Within r²SCAN, hexagonal CuSrP (space group P6_3/mmc) (temperature: 300) is found to have a share of the heat-carrying phonons' scattering that is by four-phonon collisions at 300 K by the Boltzmann equation in r2SCAN of 6.4 % and a free path beyond which half of the heat is carried at 300 K by the Boltzmann equation in r2SCAN of 36.7 nm.